Computed values

At the r2SCAN+rVV10 level, the (100) surface of SrPd2Ge2 (I4/mmm) (4.4 Å film) shows a workfunction of 3.72 eV.

At the DFT-PBEsol level, the (10-10) surface plane of AlMgZr (P-62m, #189) (slab thickness = 6.8 Å) shows a workfunction of 3.87 eV.

According to BLYP, the (110) surface plane of Hf2PtV (P4/mmm, #123) (slab thickness = 6.9 Å) (remark: doubtful) has a workfunction of 3.29 eV.

According to DFT-PBEsol, the (100) surface plane of LaMgPt (P4/nmm, #129) (slab thickness = 10.5 Å) has a workfunction of 3.26 eV.

According to DFT-HSE06, a (0001) thin film of HfPd3 (approx. thickness 12 Å, Pt instead of the outermost Pd) (remark: doubtful) has a workfunction of 5.22 eV.

According to DFT-HSE06, the (100) surface plane of FeGe2Nb (P4/nmm, #129) (slab thickness = 5.4 Å) (remark: doubtful) has a workfunction of 4.29 eV.

At the DFT (LDA) level, the (010) surface plane of ordered HfZr0.5Ti0.5N (Amm2, #38) (slab thickness = 11.2 Å) shows a workfunction of 3.79 eV.

According to DFT-r2SCAN, the (010) surface plane of Cu3Nb2O8 (P-1, #2) (slab thickness = 9.6 Å) (remark: not the ground state) has a workfunction of 3.44 eV.

According to r2SCAN+SOC, the (001) surface plane of ordered Ba0.5Ca0.5 (P4/nmm, #129) (slab thickness = 9.0 Å) has a workfunction of 2.22 eV.

According to DFT-r2SCAN, the (001) surface plane of Nb2Sn3 (Cmce, #64) (slab thickness = 7.1 Å) has a workfunction of 4.25 eV.

At the DFT-r2SCAN level, the (110) surface plane of In3LaSc2 (P4/mmm, #123) (slab thickness = 10.2 Å) shows a workfunction of 3.44 eV.

According to vdW-DF2, the (001) surface plane of Ge2LaNi (Pnma, #62) (slab thickness = 15.7 Å) has a workfunction of 4.04 eV.